DFT results

Calculations on La2Ti2Si2O11 (space group C2/m) with HSE06 yield a calculated bandgap energy of 3.22 eV.
Calculations on Ir1 O6 Ti2 (space group P4$_2$/mnm) with r²SCAN yield a crystallographic density D$_x$ of 6.71 g cm⁻³, an energy relative to competing phases of 84 meV/atom and a cohesive energy of 6.18 eV atom⁻¹.
Calculations on TaSeCl (space group P31m) with vdW-DF-cx yield an E$_{exf}$ of 20.6 meV/Å².
Calculations on C9 Nb4 Yb2 Zr4 (space group R$\bar{3}$m) with r²SCAN yield a cell volume per atom of 13.3 Å³/atom.
With r2SCAN+rVV10, we obtain for Al4Sb3As (space group P-43m) a shear modulus μ of 35 GPa and a Young modulus of 87 GPa.
With r²SCAN, we obtain for K4Ba4Bi4HfSn3O24 (space group Fmmm) a shear modulus μ of 93 GPa and a Young modulus of 227 GPa.
Calculations on La4Cu2O5Se2 (space group P-4m2) with r²SCAN yield a magnetic moment of 0.00 μ_B/atom.
With r²SCAN, we obtain for Ir5 Mn1 Re4 (space group Pmma) a cell volume per atom of 14.2 Å³/atom.
Calculations on the (100) face of Ac2 Hf1 Mg1 Te6 (space group P2$_1$/c) with r2SCAN+rVV10 yield a surface energy per unit area of 0.61 J m⁻².
With r²SCAN, we obtain for Ba1 Bi1 O6 Sr1 Ta1 (space group Pc) a magnetic moment of 0.00 μ_B/atom.
With BEEF-vdW, on RPBE's structures, we obtain for the (0001) face of Ge2 Hf7 N8 Ti2 (space group P$\bar{6}$m2) (slab: large) a H adsorption energy (BEEF-vdW) of -0.23 eV.
With r²SCAN, we obtain for Be1 Si1 Y2 (space group Amm2) a magnetic moment of 0.20 μ_B/atom.
Calculations on BaSm2PdO5 (space group P4/mbm) with r²SCAN yield a B$_0$ of 140 GPa.
With r²SCAN, we obtain for the (001) face of B1 Mo1 (space group Pnma) a work function of 4.17 eV.
With r²SCAN, we obtain for Co1 Mn3 Si4 (space group R3) a shear modulus μ of 107 GPa and a Young modulus of 269 GPa.
Calculations on Al1 F5 Li2 (space group Cmcm) with r²SCAN yield a magnetic moment of 0.00 μ_B/atom.